Calculated properties

formula	space group	case	method	result	lab value
CoTaN2	No. 194	-	r2SCAN	E_f -0.59 eV atom⁻¹	-
OsSbS	P21/c	-	r2SCAN	K0 160 GPa	-
marcasite iron(II) disulfide	No. 58	non-spin-polarized	r2SCAN	E_f -0.52 eV atom⁻¹	FeS2 (marcasite, Pnnm): formation enthalpy = -169.5 kJ/mol, or -0.5856 eV/atom (298.15 K)
ScTi3O6	No. 146	-	r2SCAN	atomic volume 10.8 Å3/atom	-